amorphous InGaZnO4 of low density (4.75 g/cm³), O atom (bonded to 2 In and 2 Zn; 3.79 Å from the defect) at an O vacancy (charge 0; the missing O was bonded to 2 In, 1 Ga and 1 Zn; nearest metals Zn at 1.8 Å, Ga at 1.9 Å, In at 2.6 Å, In at 2.6 Å and Ga at 3.3 Å) by r²SCAN (remark: not checked against measurements; a learned potential made the glass; with the core hole its sign may differ) -> ΔE_B(O 1s, initial state) with respect to the pristine-film O average 0.08 eV, O 1s BE shift (initial state only, same atom, defective minus pristine) 0.28 eV
Si on Al's site in a stack of amorphous Al2O3 between Ru(0001) electrodes, 2.4 Å from the electrode's outer plane at interface 1, at a site bonded to 3 O + 2 Ru, 10.5×10¹³ per cm² by GGA-PBEsol (remark: one site in one model; only its sign was checked against measurements) -> ΔΦ_B,n (> 0 when the effective work function increases) -0.25 eV
amorphous oxide of In and Ga in the atomic ratio 1:5, O atom (bonded to 3 Ga; 3.94 Å from the defect) at interstitial H (charge +1; as a hydroxyl; nearest metals Ga at 2.4 Å, Ga at 2.5 Å, In at 2.5 Å, Ga at 2.8 Å and Ga at 2.9 Å) by r²SCAN (remark: not checked against measurements; a learned potential made the glass; without the cell's charged background, about 0.2 eV higher per unit of positive charge; with the core hole its sign may differ) -> ΔE_B(O 1s, initial state) with respect to the pristine-film O average 0.78 eV, O 1s BE shift (initial state only, same atom, defective minus pristine) 0.03 eV
restructured surface of fluorine-containing amorphous HfO2 following uptake of 6.7 HF per nm², removal of one surface atom as HfF4(g), lateral cell area of 1.20 nm² by rev-vdW-DF2//r2SCAN+rVV10 (remark: not checked against measurements; a rebuilt layer, which a real surface needn't reach; an upper bound; one patch of a glass that a learned potential made) -> E_rem, lowest value among the sites found, any ligands sourced from the surface 2.51 eV
bare copper(111), reaction Hf(NMe2)4 → C8H23HfN4* + H* (by C-H scission; Hf(NMe2)4 = tetrakis(dimethylamido)hafnium) at a full inhibitor layer of ethanethiol (bound by EtSH → C2H5S* + ½ H2; 6.1 per nm²), less one molecule per cell,, lateral cell area: 1.48 nm² by rev-vdW-DF2//r2SCAN+rVV10 (remark: not checked against measurements; a product has no bond to the surface, and might desorb) -> ΔE_r for forming the adsorbed products from the non-interacting reactants 0.39 eV
MoS2, S knock-on, 2H form, struck atom bound to 3 molybdenum atoms, supercell of 150 atoms at 0 K on the r2SCAN+rVV10 lattice, initial momentum approx. 3° off [000-1] and 128° off the direction toward a bonded neighbour, its line passing 0.2 Å from the Mo site 4.7 Å further on by r2SCAN molecular dynamics (remark: not checked against measurements) -> total formation energy of the relaxed defects left by a recoil of 8.29 eV 6.01 eV, total formation energy of the relaxed defects left by a recoil of 9.95 eV 6.01 eV
wurtzite-type AlN containing O at 6.25% of anion sites and charge-balancing cation vacancies at 2.08% of cation sites, (0001) film at -3% biaxial strain, Al47N45O3 cell, single domain by r2SCAN+rVV10 -> clamped-ion contribution to the piezoelectric constant e33 -0.56 C m⁻², relaxed-ion minus clamped-ion piezoelectric constant e33 1.55 C m⁻², C33 at fixed internal atomic coordinates 528 GPa
gas-phase dissociative attachment (e + Zn(O2CH)2 → O2CH⁻ + Zn(O2CH)) by CCSD(T)//ωB97X-D3(BJ) (remark: not checked against measurements) -> 0 K thermochemical threshold energy 1.24 eV